Computed values

- As1 Li2 P1 S6 (Cm), under biaxial strain of +2% in the (100) plane: r²SCAN lattice parameter a 11.40 Å, b 7.180 Å, lattice parameter c 6.752 Å, theoretical density 2.331 g/cc, mean NN distance 2.165 Å, shortest As–neighbor distance in the first coordination shell 2.101 Å
- Co6 Li1 P4 (P-6m2): GGA-PBE lattice parameter a 6.535 Å, lattice parameter c 3.330 Å, theoretical density 6.532 g/cc, mean NN distance 2.259 Å, shortest P–neighbor distance in the first coordination shell 2.176 Å, longest P bond length in the first coordination shell 2.309 Å
- zincblende CdTe (F-43m), under biaxial strain of +1% in the (111) plane: GGA-PBE lattice parameter a 6.647 Å, theoretical density 5.429 g/cc, mean NN distance 2.869 Å, shortest Cd–neighbor distance in the first coordination shell 2.869 Å, longest Cd bond length in the first coordination shell 2.881 Å, relative change in the (111) interplanar spacing -0.761 %; vs lab value: unstrained CdTe (cubic, F-43m): density = 5.85 g/cm³; unstrained CdTe (β, cubic, F-43m): a = 6.48 Å
- ordered ZnSn0.5Ge0.5O3 (R3), uniaxial strain ε = +2% along [0001]: DFT-LDA lattice parameter a 5.099 Å, lattice parameter c 13.96 Å, theoretical density 6.628 g/cc, mean NN distance 1.939 Å, shortest O–neighbor distance in the first coordination shell 1.875 Å, longest O bond length in the first coordination shell 2.319 Å
- EuCoZn4 (Pmma): PBE+U lattice parameter a 7.746 Å, b 3.970 Å, lattice parameter c 7.112 Å
- ordered GaP0.25As0.25Sb0.5 (Cm), under biaxial strain of +0.8% in the (001) plane: GGA-PBEsol lattice parameter a 13.74 Å, b 4.160 Å, lattice parameter c 7.109 Å, theoretical density 5.221 g/cc, mean NN distance 2.469 Å, shortest As–neighbor distance in the first coordination shell 2.468 Å
- Cd2 Hg1 S1 Se2 (I-4m2): GGA-PBE lattice parameter a 4.337 Å, lattice parameter c 18.34 Å, theoretical density 5.925 g/cc, mean NN distance 2.636 Å
- S1 Sb1 Se1 (C2/m): PBE+D3(BJ) lattice parameter a 15.82 Å, b 3.978 Å, lattice parameter c 11.35 Å, theoretical density 5.341 g/cc, mean NN distance 2.460 Å, conventional unit cell angle β 125.8 deg